Calculated properties

strontium hexafluorogermanate [Fm$\bar{3}$m], -1.2% (111) biaxial strain | DFT (r2SCAN) | frequency of the lowest Γ-point optical mode (negative values denote imaginary frequencies) -37.61 cm^-1 | average high-frequency dielectric constant 1.795 | n$_{∞}$ (orientational average) 1.340 | double refraction (n$_{e}$ − n$_{o}$) 0.004
InSr$_{3}$O [Pm$\bar{3}$m], +2% (001) biaxial strain | DFT (PBEsol) | frequency of the lowest Γ-point optical mode (negative values denote imaginary frequencies) 76.33 cm^-1 | phonon-limited basal-plane resistivity at 300 K 93.01 micro-ohm cm | e-ph resistivity at 300 K (I ∥ c) 80.68 micro-ohm cm | λ$_{ep}$ 0.530 | electron mean free path at 300 K 3.533 nm